cubic BAs [F-43m], W on B's site by r²SCAN with HSE06 band edges => zero-phonon line for hole capture in charge state -1 1.12 eV, Franck–Condon shift for hole capture at charge -1 0.06 eV, spectral width of the emission at T = 300 K (h⁺ capture, initial q = -1) 0.13 eV
am-InGaZnO4, O atom (bonded to 3 In and 1 Ga; 2.99 Å from the defect) at interstitial H (charge -1; as H on metal; nearest metals Zn at 1.6 Å, Zn at 1.8 Å, Ga at 2.6 Å, Zn at 2.7 Å and In at 3.2 Å) by LAK on r²SCAN geometries (remark: such values missed their lab check; a learned potential made the glass; usually not the lowest form at this charge) => ¹⁷O quadrupolar coupling constant C_Q -2.58 MHz
gaseous Zn(acac)2(NMe3), acac: acetylacetonato by PBE0-D3(BJ) => dipole moment of the molecule, μ 2.51 D, energy of the highest occupied molecular orbital -6.15 eV, computed frontier orbital energy gap 5.34 eV, zero-point correction 913.9 kJ mol⁻¹, standard molar entropy at 298 K 698 J/(mol K), harmonic wavenumber of the strongest infrared band 1660 cm^-1
a-InGaO (In:Ga = 1:1), O atom (bonded to 2 In and 1 Ga; 3.83 Å from the defect) at interstitial H (charge -1; as H on metal; nearest metals Ga at 1.6 Å, In at 1.9 Å, Ga at 2.7 Å, In at 2.9 Å and Ga at 3.0 Å) by r2SCAN (remark: such values missed their lab check; a learned potential made the glass; usually not the lowest form at this charge) => ¹⁷O quadrupolar coupling constant C_Q 5.38 MHz, EFG asymmetry parameter η 0.22
transition state of the gas-phase reaction HfCpCl3 + Si(OOH)(OSiH3)3 → Hf(OOSi(OSiH3)3)Cl3 + CpH, singlet path; second reactant: a molecular model of a hydroperoxide; surface modeled: silica by ωB97X-D3(BJ) (remark: another of the model's groups binds in the highest saddle, which may lie too low) => breaking Hf–C bond length 2.51 Å, Mayer bond order of the scissile hafnium–carbon bond 0.76, breaking H–O bond length 1.24 Å, Mayer bond order of the scissile hydrogen–oxygen bond 0.41, length of the forming Hf–O bond 2.17 Å, Mayer bond order of the incipient Hf···O bond 0.50
free-standing (100) slab of polar orthorhombic (Pca21) ZrO2 with 6 cation layers, polar c axis, -1.5% in-plane biaxial strain, unpassivated by r²SCAN+rVV10 (remark: not checked against measurements) => in-plane stress along the 4.99 Å cell edge in the bulk crystal at the same strain (tensile positive) -5.98 GPa, yy component of the bulk stress tensor at equal strain (x along the 4.99 Å cell vector, z along the film normal, positive for tension) -6.10 GPa, σ_12 magnitude for bulk material strained to match the film (axis 1 along the 4.99 Å cell edge, axis 2 in-plane) 0.02 GPa, in-plane surface stress τ in the direction of the 4.99 Å cell vector (positive in tension) 0.46 N/m, surface stress perpendicular to the 4.99 Å cell edge (tensile positive) 0.27 N/m, absolute value of the shear surface stress τ_xy with x parallel to the 4.99 Å lattice vector 5.22 N/m
polycrystalline hcp Ru interconnect line with no liner, trench aspect ratio (depth:width) of 2, 295 K, walls fully diffuse, grain size = linewidth by r²SCAN + a Boltzmann-Landauer line model (remark: not checked against measurements; some of the line model's inputs missed their lab checks; the functionals differ widely on the bulk resistivity; the grain boundaries' resistance may not be converged) => ρ (W = 8 nm trench) 20.0 μΩ-cm, ρ (W = 10 nm trench) 17.3 μΩ-cm, ρ (W = 15 nm trench) 13.6 μΩ-cm, ρ (W = 20 nm trench) 11.8 μΩ-cm, ρ (W = 50 nm trench) 8.56 μΩ-cm
gaseous SbO2Cl, name: chlorodioxoantimony by ωB97X-D3(BJ) => charge on the Sb atom from Hirshfeld population analysis (HPA) 0.84 e, Hirshfeld (stockholder) charge of each O atom -0.38 e, charge on the Cl atom from Hirshfeld population analysis (HPA) -0.08 e
interstitial N at the coincidence interface of Al3Sc(111) with N-terminated WC-type TaN(0001), areal solute density 1/0.87 nm⁻², commensurate 1:4 surface cells, θ = 0°, ε(TaN) = -1.6%, -1.6% by PBEsol (remark: the same calculation in r2SCAN missed its lab check; an idealized interface, with no sites tried inside the TaN; the conductor would break within itself first; the fracture surfaces are metastable) => solute-induced change in the work of separation per solute atom in the Rice-Wang model, solute on the TaN side after fracture (negative = embrittling) 1.68 eV
gaseous GaH2(py), name: dihydrido(pyridine)gallium by ωB97M-V//ωB97X-D3(BJ) (remark: not checked against measurements; a ground state's spin is unsure; spin-contaminated) => AEA 0.64 eV
amorphous C96H54 (a-C:H, [H] = 36 at.%), one HF molecule, site: one cell's bottleneck, ring: 17 C, center to nearest atom of undisturbed glass: 1.6 Å, shortest contact: F–H 1.91 Å by rev-vdW-DF2 on r²SCAN+rVV10 geometries (remark: not checked against measurements; the glass is a bond-switching model) => percolation barrier for permeation through the glass, measured from the free gas 0.75 eV, bottleneck energy of the easiest diffusion path through the glass, relative to the most stable site 1.25 eV
amorphous WO3 with 4.1 OH/nm² (model of the native oxide on W), reaction RuCp2 → Ru(C5H5)* + C5H5* (RuCp2 = bis(cyclopentadienyl)ruthenium), at a gas pressure of 10 Pa, in a 1.46 nm² simulation cell by transition-state theory on rev-vdW-DF2//r²SCAN+rVV10 (remark: this method missed its lab check on sticking probabilities; an upper limit; from a constrained structure, not a true saddle; one patch of a glass that a learned potential made; the product can fall back, so it assumes a further step that takes 1 s; with estimated vibrations) => log10 of the net rate per site in s⁻¹ at 150 °C, ignoring competing reactions -35.3, log10 of the net rate per site in s⁻¹ at 250 °C, ignoring competing reactions -31.1, log10 of the net rate per site in s⁻¹ at 350 °C, ignoring competing reactions -28.1, log10 of the net rate per site in s⁻¹ at 450 °C, ignoring competing reactions -26.0